DFT results

Calculations on Ba₈O₄₈Sr₈Ti₁₅Zr (I4mm) with r2SCANh yield a calculated E_g^SOC of 3.14 eV, a ρ_calc of 5.62 g/cm^3 and a decomposition energy (negative if stable) of 8 meV atom⁻¹. Calculations on Ag₁₂Al₁₁InS₁₂Se₁₂ (P1) with r2SCANh yield a calculated E_g^SOC of 2.57 eV, a ρ_calc of 4.56 g/cm^3 and a decomposition energy (negative if stable) of 11 meV atom⁻¹. Calculations on PbMg7Cd16Se16S8 (Pm) with HSEsol yield a calculated E_g^SOC of 1.72 eV, a ρ_calc of 4.84 g/cm^3 and a decomposition energy (negative if stable) of 57 meV atom⁻¹. Calculations on Al₈In₈MgO₃₂Zn₇ (Fmm2) with r2SCANh yield a calculated E_g^SOC of 3.23 eV, a ρ_calc of 5.52 g/cm^3 and a decomposition energy (negative if stable) of 97 meV atom⁻¹. Calculations on Ba₄CaO₁₆Sn₁₁ (Pm) with r2SCANh yield a calculated E_g^SOC of 2.77 eV, a ρ_calc of 5.72 g/cm^3 and a decomposition energy (negative if stable) of 99 meV atom⁻¹. Calculations on Hg₄Mg₇S₁₆SnZn₄ (I4̄) with r2SCANh yield a calculated E_g^SOC of 0.93 eV, a ρ_calc of 4.19 g/cm^3 and a decomposition energy (negative if stable) of 67 meV atom⁻¹. Calculations on CrMo₅O₇₂Y₃₆ (P1̄) with HSE06 yield a calculated E_g^SOC of 2.05 eV. With HSE06, we obtain for Ba₁₅O₆₄SnTi₂₄ (Cm) a calculated E_g^SOC of 3.13 eV. Calculations on CaCo₆O₄₂Si₁₂Sr₁₁ (P1) with r2SCAN+U yield a calculated E_g^SOC of 3.67 eV. Calculations on La₈O₄₈PSb₇Ti₈ (P312) with HSE06 yield a calculated E_g^SOC of 4.57 eV, a ρ_calc of 5.45 g/cm^3 and a decomposition energy (negative if stable) of 36 meV atom⁻¹. Calculations on As₁₆Mg₁₅P₁₆PbSn₁₆ (C2) with HSEsol yield a calculated E_g^SOC of 0.87 eV, a ρ_calc of 4.16 g/cm^3 and a decomposition energy (negative if stable) of 31 meV atom⁻¹. Calculations on As₁₆P₁₆Si₁₆SnZn₁₅ (C2) with r2SCANh yield a calculated E_g^SOC of 0.63 eV, a ρ_calc of 4.14 g/cm^3 and a decomposition energy (negative if stable) of 39 meV atom⁻¹. Calculations on Be₁₅S₈Se₈Zn (Fmm2) with r2SCANh yield a calculated E_g^SOC of 3.41 eV, a ρ_calc of 3.53 g/cm^3 and a decomposition energy (negative if stable) of 28 meV atom⁻¹. Calculations on Ge₁₅O₅₆PbSc₁₆ (R3̄m) with HSE06 yield a calculated E_g^SOC of 4.75 eV. With HSE06+D3, we obtain for O₂₃Pb₂₄Te (Amm2) a calculated E_g^SOC of 1.86 eV, a ρ_calc of 9.28 g/cm^3 and a decomposition energy (negative if stable) of 51 meV atom⁻¹. With HSE06, we obtain for ZnGa10O16 (R3m) a calculated E_g^SOC of 3.99 eV. With r2SCANh, we obtain for Hg₃Mg₈S₁₆SrZn₄ (I4̄m2) a calculated E_g^SOC of 2.90 eV, a ρ_calc of 3.74 g/cm^3 and a decomposition energy (negative if stable) of 65 meV atom⁻¹. With HSEsol, we obtain for Hg₈Mg₈PbSe₃₂Zn₁₅ (P4̄) a calculated E_g^SOC of 1.23 eV, a ρ_calc of 5.72 g/cm^3 and a decomposition energy (negative if stable) of 37 meV atom⁻¹. Calculations on GeHg₇Se₃₂Zn₂₄ (Cm) with HSE06 yield a calculated E_g^SOC of 1.12 eV, a ρ_calc of 5.86 g/cm^3 and a decomposition energy (negative if stable) of 24 meV atom⁻¹. Calculations on I₁₆InO₈₀Pr₁₅ (C2) with HSE06 (remark: 4f levels left out) yield a calculated E_g^SOC of 3.13 eV. With r2SCANh, we obtain for Ag₈Cd₄S₁₆Si₃Sn (I4̄m2) a calculated E_g^SOC of 1.80 eV, a ρ_calc of 4.62 g/cm^3 and a decomposition energy (negative if stable) of 17 meV atom⁻¹. Calculations on Cs₄LaP₈S₂₈Sc₃ (C2) with HSEsol yield a calculated E_g^SOC of 3.15 eV, a ρ_calc of 2.75 g/cm^3 and a decomposition energy (negative if stable) of 17 meV atom⁻¹. Calculations on Al₁₆Se₇Si₈Te (I4̄) with r2SCANh yield a calculated E_g^SOC of 1.79 eV, a ρ_calc of 2.93 g/cm^3 and a decomposition energy (negative if stable) of 68 meV atom⁻¹. With r2SCANh, we obtain for Be₈Cd₇O₁₆Sn (I4̄) a calculated E_g^SOC of 1.22 eV, a ρ_calc of 6.14 g/cm^3 and a decomposition energy (negative if stable) of 182 meV atom⁻¹.